First-principles data

HSE06 + SOC predicts that As1 Ba1 In1 O1 [Pmc2_1, no. 26] has an intrinsic carrier concentration n_i at T = 600 K of 9.3e+14 cm^-3 and an intrinsic carrier concentration n_i at T = 900 K of 5.9e+16 cm^-3.

r2SCAN+rVV10 predicts that CoTe2 [P-3m1] has a DOS at E_F with SOC of 0.45 per eV per atom.

DFT-r2SCAN gives lanthanum nickel indium sulfide (La3NiInS7) [P6_3, no. 173] a mean linear thermal expansivity at 1000 K of 9.9 ppm/°C and a mean linear thermal expansivity at 1300 K of 10.0 ppm/°C.

DFT-r2SCAN predicts that O2 Sc1 Se1 Y1 [P2_1/m, no. 11] (calculated at 300 K) has a median mean free path of heat carriers of 29 nm, a median v_g of heat-carrying phonons of 2.9 km s⁻¹ and a median τ of heat-carrying phonons of 9.5 ps.

DFT-r2SCAN predicts that La1 N1 O2 Zr1 [Pnma, no. 62] (calculated at 600 K) has a phonon frequency below which 50% of the heat is carried of 64 cm⁻¹ and a phonon frequency below which 90% of the heat is carried of 350 cm⁻¹.

r2SCAN+rVV10 predicts that antiperovskite Rb3AuO [Pm-3m] (remark: has imaginary modes; may be too low, without LO-TO splitting) has a maximum phonon frequency of 298 cm⁻¹.

DFT-r2SCAN gives P4 Pd1 Si4 [P1, no. 1] a phonon band center of 299 cm⁻¹, a Debye temperature from the mean phonon frequency of 573 K, a max. phononic bandgap width of 8 cm⁻¹, a zero-point vibrational energy (ZPVE) of 55.6 meV atom⁻¹ and a gravimetric heat capacity at constant volume (298 K) of 0.541 kJ/(kg K).

HSE06 + SOC gives electrons in Ba4Bi2O [P21/m] a (PF/τ)_max (300 K) of 2.7 ×10¹⁰ W/(m K² s), a (PF/τ)_max (600 K) of 7.6 ×10¹⁰ W/(m K² s) and a (PF/τ)_max (900 K) of 12 ×10¹⁰ W/(m K² s).